Calculated properties

crystal & space group & case & functional & result \\
\hline
Ti4Re3HgBi & I4mm & - & r²SCAN+rVV10 & net magnetization 0.00 μB per atom \\
BiClS & Pnma & (101) surface plane & r²SCAN+rVV10 & surface formation energy 0.25 J/m² \\
La$_{2}$PbPd$_{2}$ & P4/mbm & - & r2SCAN & formation energy -0.91 eV/atom \\
Ba2PdH & Fd-3m & - & r2SCAN & net magnetization 0.00 μB per atom \\
H$_{3}$CO–Si(CH$_{2}$)(O)–O–Si–CCH surface dimer at +2% strain & - & - & PBE & destabilization energy from strain and crowding 1.35 eV per dimer \\
SiC: 4H-SiC with 1 C and 2 N added, structure 39c874 & - & - & PBEsol & energy change from the start -2.04 eV \\
CsCaPO4 & P63 & - & r2SCAN & crystal density 3.29 g/cc; energy above the lowest-energy combination of other phases 51 meV/atom; energy of cohesion 5.30 eV/atom \\
BaS$_{4}$Zr$_{2}$ & I4/mmm & - & r²SCAN+rVV10 & calculated bandgap 0.00 eV \\